DFT results

Compound; Method; Result
orthorhombic Cu₃Sn(100)/tetragonal MoO₂(101); r2SCAN+rVV10; "work of separation 1.71 J/m2; shortest interfacial contact distance 1.99 Å"
P4/mmm CoPt(101) on P-3m1 Rb2PtC2(11-20), fit 2; r2SCAN+rVV10; "shortest interfacial contact distance 2.43 Å; interface dipole 2.85 eV"